Computed values

Compound; Space group; Method; Volume per atom [A^3/atom]
BaAgTiRuO6; Pmm2; r2SCAN meta-GGA; 12.1